Computed values

Q: What does rev-vdW-DF2 give for CH4* → CH3* + H* on Ru(10-11)?
A: The C-H distance in the transition state (breaking bond) is 1.54 Å, the magnitude of the transition state's imaginary frequency (rigid slab) is 912 cm-1, the net Bader charge on the adsorbate in the transition state is -0.14 e and the zero-point correction to the forward barrier is -0.12 eV.